According to HSE06, V$_{\mathrm{Cu}}$-Cl$_{\mathrm{O}}$ in cuprite (Cu$_2$O) (remark: the host may rearrange around v_Cu(0)) has a binding energy (positive if they attract) (Fermi level at the valence band's top) of 1.67 eV and a binding energy (positive if they attract) (between neutral defects) of 3.07 eV.